Calculated properties

ωB97M-V predicts that the gas-phase reaction Zr(iPr)4 → ZrH(iPr)3 + propene has an absolute wavenumber of the transition state's imaginary normal mode of 284 cm-1, a breaking C-H bond length in the transition state of 1.877 Å, a breaking Zr-C bond length in the transition state of 2.518 Å and a d_TS(Zr-H), forming bond of 1.902 Å.

PBE0-D3(BJ) gives the gas-phase reaction IrHF2 → IrF + HF an absolute wavenumber of the transition state's imaginary normal mode of 941 cm-1, a breaking Ir-H bond length in the transition state of 1.737 Å, a breaking Ir-F bond length in the transition state of 2.020 Å and a d_TS(F-H), forming bond of 1.130 Å.

PBE0-D3(BJ) predicts that the gas-phase reaction InH2(SiMe3) → InH + SiHMe3 has an absolute wavenumber of the transition state's imaginary normal mode of 440 cm-1, a breaking In-H bond length in the transition state of 1.952 Å, a breaking In-Si bond length in the transition state of 2.575 Å and a d_TS(Si-H), forming bond of 1.978 Å.

PBE0-D3(BJ) gives the gas-phase reaction V(NEtMe)4 + HF → VF(NEtMe)3 + HNEtMe an absolute wavenumber of the transition state's imaginary normal mode of 170 cm-1, a breaking F-H bond length in the transition state of 1.254 Å, a breaking V-N bond length in the transition state of 2.034 Å, a d_TS(N-H), forming bond of 1.162 Å and a d_TS(V-F), forming bond of 2.860 Å.

PBE0-D3(BJ) gives the gas-phase reaction Zr(NMe2)3(NiPr2) → Zr(NHiPr)(NMe2)3 + propene an absolute wavenumber of the transition state's imaginary normal mode of 1164 cm-1, a breaking C-H bond length in the transition state of 1.631 Å, a breaking N-C bond length in the transition state of 1.526 Å and a d_TS(N-H), forming bond of 1.176 Å.

PBE0-D3(BJ) predicts that the gas-phase reaction Nb(NEt2)5 + NH3 → Nb(NH2)(NEt2)4 + HNEt2 has an absolute wavenumber of the transition state's imaginary normal mode of 1312 cm-1, a breaking N-H bond length in the transition state of 1.283 Å, a breaking Nb-N bond length in the transition state of 2.342 Å, a d_TS(N-H), forming bond of 1.299 Å and a d_TS(Nb-N), forming bond of 2.289 Å.

ωB97M-V gives the gas-phase reaction MoO2I2 + H2 → MoO2HI + HI an absolute wavenumber of the transition state's imaginary normal mode of 334 cm-1, a d‡(H···H), breaking bond of 1.232 Å, a breaking Mo-I bond length in the transition state of 3.161 Å, a d_TS(I-H), forming bond of 1.732 Å and a d_TS(Mo-H), forming bond of 1.759 Å.

PBE0-D3(BJ) predicts that the gas-phase reaction SiMe2Cl2 + H2O → SiMe2Cl(OH) + HCl has an absolute wavenumber of the transition state's imaginary normal mode of 164 cm-1, a breaking O-H bond length in the transition state of 1.029 Å, a breaking Si-Cl bond length in the transition state of 2.568 Å, a d_TS(Cl-H), forming bond of 1.833 Å and a d_TS(Si-O), forming bond of 1.814 Å.

PBE0-D3(BJ) predicts that the gas-phase reaction Zr(N(CH3)2)3Cp → ZrH(N(CH3)2)2Cp + CH3NCH2 has a modulus of the imaginary harmonic frequency of the transition structure of 158 cm-1, a C-H bond length in the transition state (breaking bond) of 2.27 Å, a Zr-N bond length in the transition state (breaking bond) of 2.634 Å and a d_TS(Zr-H), forming bond of 1.941 Å.

PBE0-D3(BJ) gives the gas-phase reaction Al(CH2CHCH2)(CH3)2 → AlH(CH3)2 + CH2CCH2 (remark: a bond opens before this saddle, over an unknown barrier) a modulus of the imaginary harmonic frequency of the transition structure of 570 cm-1, a C-H bond length in the transition state (breaking bond) of 1.822 Å, an Al-C bond length in the transition state (breaking bond) of 2.186 Å and a d_TS(Al-H), forming bond of 1.646 Å.

PBE0-D3(BJ) gives the gas-phase reaction SiH2(NEt2)2 + HF → SiHF(NEt2)2 + H2 an absolute wavenumber of the transition state's imaginary normal mode of 821 cm-1, a breaking F-H bond length in the transition state of 1.114 Å, a breaking Si-H bond length in the transition state of 1.687 Å, a forming H-H bond length in the transition state of 1.048 Å and a d_TS(Si-F), forming bond of 2.020 Å.

PBE0-D3(BJ) predicts that the gas-phase reaction GeMe3(OMe) → GeHMe3 + HCHO has an absolute wavenumber of the transition state's imaginary normal mode of 521 cm-1, a breaking C-H bond length in the transition state of 1.295 Å, a breaking Ge-O bond length in the transition state of 2.311 Å and a d_TS(Ge-H), forming bond of 1.756 Å.

PBE0-D3(BJ) predicts that the gas-phase reaction Co(MeCp)2 + H2 → Co(MeCp)H + MeCpH (remark: a ground state's spin is unsure) has an absolute wavenumber of the transition state's imaginary normal mode of 1122 cm-1, a d‡(H···H), breaking bond of 1.209 Å, a breaking Co-C bond length in the transition state of 2.557 Å, a d_TS(C-H), forming bond of 1.391 Å and a d_TS(Co-H), forming bond of 1.512 Å.

PBE0-D3(BJ) predicts that the gas-phase reaction SiH2I2 + H2O → SiH2I(OH) + HI has an absolute wavenumber of the transition state's imaginary normal mode of 97 cm-1, a breaking O-H bond length in the transition state of 1.057 Å, a breaking Si-I bond length in the transition state of 3.046 Å, a d_TS(I-H), forming bond of 2.113 Å and a d_TS(Si-O), forming bond of 1.778 Å.

PBE0-D3(BJ) gives the gas-phase reaction ZnH(OMe) → Zn + MeOH an absolute wavenumber of the transition state's imaginary normal mode of 1087 cm-1, a breaking Zn-H bond length in the transition state of 1.612 Å, a breaking Zn-O bond length in the transition state of 1.928 Å and a d_TS(O-H), forming bond of 1.666 Å.

PBE0-D3(BJ) gives the gas-phase reaction P(NEtMe)3 → PH(NEtMe)2 + MeN=CHMe an absolute wavenumber of the transition state's imaginary normal mode of 816 cm-1, a breaking C-H bond length in the transition state of 2.048 Å, a breaking P-N bond length in the transition state of 1.625 Å and a d_TS(P-H), forming bond of 1.441 Å.

PBE0-D3(BJ) predicts that the gas-phase reaction Al(CH3CH2CH2CH2)(CH3)2 → Al(C2H5)(CH3)2 + C2H4 has a modulus of the imaginary harmonic frequency of the transition structure of 412 cm-1, a d(C–C) at the saddle point for the bond being cleaved of 2.159 Å, an Al-C bond length in the transition state (breaking bond) of 2.058 Å and a d_TS(Al-C), forming bond of 2.165 Å.

PBE0-D3(BJ) gives the gas-phase reaction BiH2(iBu) → BiH3 + Me2C=CH2 an absolute wavenumber of the transition state's imaginary normal mode of 775 cm-1, a breaking C-H bond length in the transition state of 1.342 Å, a breaking Bi-C bond length in the transition state of 2.980 Å and a d_TS(Bi-H), forming bond of 2.009 Å.

PBE0-D3(BJ) gives the gas-phase reaction SiHMe3 + HF → SiHMe2F + CH4 an absolute wavenumber of the transition state's imaginary normal mode of 891 cm-1, a breaking F-H bond length in the transition state of 1.230 Å, a breaking Si-C bond length in the transition state of 2.169 Å, a d_TS(C-H), forming bond of 1.295 Å and a d_TS(Si-F), forming bond of 2.013 Å.

PBE0-D3(BJ) predicts that the gas-phase reaction Sn(hmds)2 + HF → SnF(hmds) + SiMe3(NHSiMe3) (hmds: bis(trimethylsilyl)amido) has an absolute wavenumber of the transition state's imaginary normal mode of 175 cm-1, a breaking F-H bond length in the transition state of 1.043 Å, a breaking Sn-N bond length in the transition state of 2.226 Å, a d_TS(N-H), forming bond of 1.448 Å and a d_TS(Sn-F), forming bond of 2.579 Å.

PBE0-D3(BJ) gives the gas-phase reaction SiH3(NsBu2) + HF → SiH3F + HNsBu2 an absolute wavenumber of the transition state's imaginary normal mode of 410 cm-1, a breaking F-H bond length in the transition state of 1.284 Å, a breaking Si-N bond length in the transition state of 1.840 Å, a d_TS(N-H), forming bond of 1.153 Å and a d_TS(Si-F), forming bond of 2.322 Å.

PBE0-D3(BJ) predicts that the gas-phase reaction NbCl5 + SiH4 → NbHCl4 + SiH3Cl has an absolute wavenumber of the transition state's imaginary normal mode of 228 cm-1, a breaking Si-H bond length in the transition state of 1.687 Å, a breaking Nb-Cl bond length in the transition state of 2.571 Å, a d_TS(Nb-H), forming bond of 1.829 Å and a d_TS(Cl-Si), forming bond of 2.355 Å.

PBE0-D3(BJ) gives the gas-phase reaction PH2(OtBu) → PH + tBuOH an absolute wavenumber of the transition state's imaginary normal mode of 1497 cm-1, a breaking P-H bond length in the transition state of 1.615 Å, a breaking P-O bond length in the transition state of 1.901 Å and a d_TS(O-H), forming bond of 1.187 Å.

PBE0-D3(BJ) gives the gas-phase reaction GaMe2Cl + H2O → GaMeCl(OH) + CH4 an absolute wavenumber of the transition state's imaginary normal mode of 1388 cm-1, a breaking O-H bond length in the transition state of 1.254 Å, a breaking Ga-C bond length in the transition state of 2.182 Å, a d_TS(C-H), forming bond of 1.409 Å and a d_TS(Ga-O), forming bond of 1.956 Å.

PBE0-D3(BJ) predicts that the gas-phase reaction Ta(OMe)5 + H2O → Ta(OH)(OMe)4 + MeOH has an absolute wavenumber of the transition state's imaginary normal mode of 827 cm-1, a breaking O-H bond length in the transition state of 1.193 Å, a breaking Ta-O bond length in the transition state of 2.169 Å, a d_TS(O-H), forming bond of 1.220 Å and a d_TS(Ta-O), forming bond of 2.203 Å.

PBE0-D3(BJ) gives the gas-phase reaction Ti(N(CH3)2)4 → Ti(CH3NCH2)(N(CH3)2)2 + HN(CH3)2 a modulus of the imaginary harmonic frequency of the transition structure of 1416 cm-1, a C-H bond length in the transition state (breaking bond) of 1.447 Å, a Ti-N bond length in the transition state (breaking bond) of 2.117 Å and a d_TS(N-H), forming bond of 1.327 Å.

PBE0-D3(BJ) predicts that the gas-phase reaction In(OtBu)3 → In(OH)(OtBu)2 + Me2C=CH2 has an absolute wavenumber of the transition state's imaginary normal mode of 1760 cm-1, a breaking C-H bond length in the transition state of 1.354 Å, a breaking O-C bond length in the transition state of 1.973 Å and a d_TS(O-H), forming bond of 1.262 Å.

PBE0-D3(BJ) gives the gas-phase reaction CdEt2 → CdHEt + C2H4 an absolute wavenumber of the transition state's imaginary normal mode of 935 cm-1, a breaking C-H bond length in the transition state of 1.652 Å, a breaking Cd-C bond length in the transition state of 2.340 Å and a d_TS(Cd-H), forming bond of 1.861 Å.

PBE0-D3(BJ) gives the gas-phase reaction Al(C2H5)3 → AlH(C2H5)2 + C2H4 a modulus of the imaginary harmonic frequency of the transition structure of 615 cm-1, a C-H bond length in the transition state (breaking bond) of 1.76 Å, an Al-C bond length in the transition state (breaking bond) of 2.155 Å and a d_TS(Al-H), forming bond of 1.671 Å.

PBE0-D3(BJ) predicts that the gas-phase reaction MoO2Br2 + SiH4 → MoO2HBr + SiH3Br has an absolute wavenumber of the transition state's imaginary normal mode of 273 cm-1, a breaking Si-H bond length in the transition state of 1.684 Å, a breaking Mo-Br bond length in the transition state of 2.642 Å, a d_TS(Mo-H), forming bond of 1.808 Å and a d_TS(Br-Si), forming bond of 2.553 Å.

PBE0-D3(BJ) predicts that the gas-phase reaction Al(CH3CH(CH2)CH3)2(hfac) → Al(CH3CH(CH2)CH3)(hfac)(CH3) + CH3CHCH2 (hfac: hexafluoroacetylacetonate) has a modulus of the imaginary harmonic frequency of the transition structure of 387 cm-1, a d(C–C) at the saddle point for the bond being cleaved of 2.252 Å, an Al-C bond length in the transition state (breaking bond) of 2.065 Å and a d_TS(Al-C), forming bond of 2.167 Å.

PBE0-D3(BJ) gives the gas-phase reaction Si(NEt2)4 + H2O → Si(NEt2)3(OH) + HNEt2 an absolute wavenumber of the transition state's imaginary normal mode of 544 cm-1, a breaking O-H bond length in the transition state of 1.308 Å, a breaking Si-N bond length in the transition state of 1.915 Å, a d_TS(N-H), forming bond of 1.162 Å and a d_TS(Si-O), forming bond of 2.170 Å.